Simulation summary

[PBEsol] Al2InGaO6 [R3], +1.6% uniaxial strain along [11-20] (remark: doubtful): hole effective mass mh* harmonically averaged over directions = 1.666 m_e
[PBE] ZrGeSi4N8 [Pm, #6]: volumetric mass density = 3.828 g/cm^3, nearest-neighbor distance averaged over all atoms = 1.772 Å, length of lattice vector a = 7.924 Å, lattice constant b = 3.031 Å, cell length c = 7.958 Å, lattice angle β of the conventional cell = 118.2 deg
[PBEsol] Nb2ZrPdSi4 [Pm, #6]: atomic volume = 15.7 Å³/atom
[PBE+U] Na3CuV3O8 [P-1, #2]: magnetic moment per atom = 0.33 Bohr magnetons per atom
[PBE+D3] Bi2Sb2SeTe5 [Cm, #8] (remark: doubtful: the gap is so narrow that the bands may be crossed or inverted): theoretical minimum direct energy gap = 0.144 eV
[PBE0@PBE] Ga3Al3NP5 [Cm], +1% uniaxial strain along [010]: theoretical minimum direct energy gap = 1.385 eV
[MACE-MPA-0 (machine-learned potential)] Ni [Fm-3m]: GH = 94.92 GPa, Hill-averaged Young's modulus = 248.4 GPa, C11 = 290.1 GPa, C12 = 179.1 GPa, C44 = 136.0 GPa, Poisson's ratio (Hill) = 0.308; vs measured: shear modulus 77 GPa, Young's modulus 205 GPa (bulk), C11 250.8 GPa (fcc, single crystal, 300 K), C12 147.3 GPa (fcc), C44 122 GPa (fcc, single crystal), Poisson's ratio 0.312 (293 K, unmagnetised, soft)
[PBEsol] CaZn5O6 [P3m1, #156]: lowest optical phonon frequency at Γ (imaginary shown as negative) = 28.46 1/cm
[MACE-MPA-0 (machine-learned potential)] V2MoRu [Fm-3m, #225]: lowest optical phonon frequency at Γ (imaginary shown as negative) = 185.7 1/cm
[Stillinger-Weber (force field)] ordered ZnSe0.5S0.5 [P63mc, #186]: atomic volume = 21.4 Å³/atom
[HSE06] germanium: theoretical bandgap energy = 0.18 eV
[PBE+D3(BJ)] MoReS2Se2 [R3m, #160]: volumetric mass density = 7.700 g/cm^3, nearest-neighbor distance averaged over all atoms = 2.438 Å, length of lattice vector a = 3.186 Å, cell length c = 37.11 Å, ⟨dNN⟩ (Mo site, 6-fold coordination) = 2.460 Å